Calculated properties

* HfAuZn2 (space group F-43m, No. 216): SCAN V/N 16.2 Å^3/atom
* CaAuRuSi2 (space group I-4m2, No. 119): MACE-MPA-0 (machine-learned potential) formation energy per atom -0.55 eV/atom
* Ti2NiPd5 (space group I4/mmm, No. 139): EAM (force field) bulk elastic modulus 139 GPa
* Pd2PtSn (space group P4/mmm, No. 123), ε_biax = -1.5% in the (001) plane: MACE-MPA-0 (machine-learned potential) V/N 16.5 Å^3/atom
* Ga2Te5 (space group I4/m), +0.75% uniaxial strain along [100]: LDA lowest zone-center optical phonon frequency (negative if imaginary) 61.83 cm⁻¹
* CrPdFe4 (space group F-43m, No. 216): PBEsol (remark: doubtful: the cells may be in different spin or electronic states, so their differences needn't come from the stated change) V/N 11.8 Å^3/atom
* WC-type zirconium monotelluride: PBEsol DOS near E_F (about ±0.4 eV) 0.258 states/eV per atom
* Ca2BiI (space group R-3m, No. 166): PET-MAD-S 1.6 (machine-learned potential) V/N 35.5 Å^3/atom
* Sr3Sc2Li2O5Se2 (space group I4/mmm, No. 139): MACE-MPA-0 (machine-learned potential) bulk elastic modulus 73 GPa
* In4Ga3AlP8 (space group P-4m2, No. 115): LDA calculated minimum vertical band gap 0.904 eV
* LaAg2HgSi (space group I4mm, No. 107): r2SCAN+SOC DOS near E_F (about ±0.2 eV) 0.402 states/eV per atom
* Sr2Bi2O2S3 (space group C2/m, No. 12): PBEsol+D3(BJ) hole effective mass (harmonic mean over directions) 0.589 m0